formula & theory & remark & result \\
\hline
the reaction CH3NH2* → CH2NH2* + H* on Ru(10-15) & rev-vdW-DF2 & this method missed its lab check & intrinsic activation energy of the surface step, from the adsorbed reactant 0.47 eV; apparent activation energy relative to the gas-phase reactant -1.09 eV \\
*MoOF$_3$ → *MoOF$_2$ + *F over Mo(321) & RPBE//rev-vdW-DF2 & the top lies below the separated reactants or products & intrinsic activation energy of the surface step, from the adsorbed reactant -0.08 eV \\